Simulation summary

1. MnCo4Ni3 in P-4m2: MEAM (force field) isotropic shear modulus μ (Hill approximation) 79.89 GPa, polycrystalline Young's modulus (Hill) 210.3 GPa, elastic modulus C11 267.8 GPa, elastic modulus C12 154.5 GPa, elastic modulus C13 152.5 GPa, elastic modulus C33 262.7 GPa
2. Ta3Ge2Si4 in C2: PET-OMat-S (machine-learned potential) isotropic shear modulus μ (Hill approximation) 116.5 GPa, polycrystalline Young's modulus (Hill) 284.8 GPa, polycrystalline Poisson's ratio ν (Hill average) 0.222, longitudinal wave velocity of the polycrystalline aggregate 5.808 km/s, polycrystalline shear wave velocity 3.471 km/s, Debye temperature ΘD from the average sound velocity 460.9 K
3. MgCdCuO3 in Cmcm: PET-OMat-S (machine-learned potential) isotropic shear modulus μ (Hill approximation) 35.01 GPa, polycrystalline Young's modulus (Hill) 94.75 GPa, polycrystalline Poisson's ratio ν (Hill average) 0.353, longitudinal wave velocity of the polycrystalline aggregate 5.329 km/s, polycrystalline shear wave velocity 2.540 km/s, Debye temperature ΘD from the average sound velocity 364.9 K
4. MgZnTi2O6 in Cm: MACE-MPA-0 (machine-learned potential) isotropic shear modulus μ (Hill approximation) 48.67 GPa, polycrystalline Young's modulus (Hill) 126.8 GPa, polycrystalline Poisson's ratio ν (Hill average) 0.302, longitudinal wave velocity of the polycrystalline aggregate 6.647 km/s, polycrystalline shear wave velocity 3.537 km/s, Debye temperature ΘD from the average sound velocity 513.8 K